Simulation summary

HSE06 hybrid DFT gives a Ge dangling bond backed by two O and one Ge near the GeO2/Ge(001) interface (model 2) (1.1 Å into the amorphous GeO2 from interface 1, total charge 0, reaction: Ge• + HF → Ge-F + H) (remark: one path at one site in one model; an end point may not be fully relaxed; not checked against measurements) a ΔEFS vs. DB⁰ + HF(g) of 1.06 eV and an energy of the separated products relative to the separated reactants of 0.98 eV. HSE06 hybrid DFT gives a dangling bond of Si3≡Si• type near the Si(001)/Al2O3 interface (0.9 Å into the Si from interface 1, the upper (001) face of Si against Al2O3, total charge 0, reaction: Si• + HF → Si-F + H) (remark: one path at one site in one model; the released atom ends up bonded, not free; not checked against measurements) a ΔEFS vs. DB⁰ + HF(g) of -0.04 eV and an energy of the separated products relative to the separated reactants of 0.69 eV. LC-ωPBE gives a near-interface Si dangling-bond defect backed by one N and two C at nitrided SiO2 on 4H-SiC(11-20) (0.6 Å into the 4H-SiC from interface 1, total charge 0, reaction: Si• + HF → Si-F + H) (remark: one path at one site in one model; the products have a lower arrangement; not checked against measurements) a ΔEFS vs. DB⁰ + HF(g) of -0.25 eV. r2SCAN meta-GGA gives a Si dangling bond (backed by three Si, a centre of the Pb family) near the interface of SiO2/Si(110) interface (0.7 Å into the Si from interface 2, total charge 0, reaction: Si• + HF → Si-F + H) (remark: one path at one site in one model; the released atom ends up bonded, not free; an end point may not be fully relaxed; not checked against measurements) a ΔEFS vs. DB⁰ + HF(g) of -0.09 eV and an energy of the separated products relative to the separated reactants of 0.49 eV. HISS predicts that a Si dangling bond with three Si back-bonds near the SiO2/Si0.75Ge0.25(001) interface, the Si0.75Ge0.25 strained to Si (0.8 Å into the Si0.75Ge0.25 from interface 2, total charge 0, reaction: Si• + HF → Si-F + H) (remark: one path at one site in one model; the released atom ends up bonded, not free; the products have a lower arrangement; not checked against measurements) has a ΔEFS vs. DB⁰ + HF(g) of -0.31 eV. HSE06 hybrid DFT gives a Ga DB (As_2O back-bonded) near Al2O3/In0.5Ga0.5As(001) with cation termination (0.5 Å into the In0.5Ga0.5As from interface 2, the lower cation-terminated (001) face of In0.5Ga0.5As against Al2O3, total charge 0, reaction: among the atoms of Ga• + HF, a step that breaks In-As, In-F, Al-O and O-H and forms Ga-F, In-H and Al-F) (remark: one path at one site in one model; the products have a lower arrangement; not checked against measurements) a ΔEFS vs. DB⁰ + HF(g) of 0.13 eV. r2SCAN meta-GGA gives a gallium dangling bond back-bonded to three nitrogen atoms near the interface of SiO2 on polar GaN faces (0.7 Å into the GaN from interface 1, the Ga face, (0001), of GaN against SiO2, total charge 0, reaction: among the atoms of Ga• + HF, a step that breaks Ga-O, Ga-F, Ga-O and O-H and forms Ga-F and H-H) (remark: one path at one site in one model; may include a change elsewhere in the stack; not checked against measurements) a ΔEFS vs. DB⁰ + HF(g) of -0.87 eV and an energy of the separated products relative to the separated reactants of 0.53 eV. RPBE predicts that a gallium dangling bond back-bonded to three nitrogen atoms near the interface of SiO2 on polar Al0.25Ga0.75N faces (0.6 Å into the Al0.25Ga0.75N from interface 1, the metal face, (0001), of Al0.25Ga0.75N against SiO2, total charge 0, reaction: Ga• + HF → Ga-F + H) (remark: one path at one site in one model; the released atom ends up bonded, not free; an end point may not be fully relaxed; the path dips below its end; not checked against measurements) has a ΔEFS vs. DB⁰ + HF(g) of -1.00 eV. LC-ωPBE gives a Ge dangling bond backed by two Si and one Ge near the interface of SiO2 on relaxed Si0.5Ge0.5(001) (0.9 Å into the Si0.5Ge0.5 from interface 1, total charge 0, reaction: Ge• + HF → Ge-F + H) (remark: one path at one site in one model; the released atom ends up bonded, not free; the products have a lower arrangement; not checked against measurements) a ΔEFS vs. DB⁰ + HF(g) of 0.37 eV. HISS gives a silicon dangling bond back-bonded to three nitrogen atoms near the interface of Si3N4 on polar GaN faces (5.1 Å into the amorphous Si3N4 from interface 2, the N face, (000-1), of GaN against Si3N4, total charge 0, reaction: Si• + HF → Si-F + H) (remark: one path at one site in one model; not checked against measurements) a ΔEFS vs. DB⁰ + HF(g) of -0.53 eV and an energy of the separated products relative to the separated reactants of -0.73 eV. HSE06 hybrid DFT predicts that a Si dangling bond (backed by three Si, a centre of the Pb family) near the interface of Si4O5N2/Si(001) interface (0.9 Å into the Si from interface 1, total charge 0, reaction: Si• + HF → Si-F + H) (remark: one path at one site in one model; the released atom ends up bonded, not free; an end point may not be fully relaxed; not checked against measurements) has a ΔEFS vs. DB⁰ + HF(g) of 0.13 eV and an energy of the separated products relative to the separated reactants of 0.83 eV.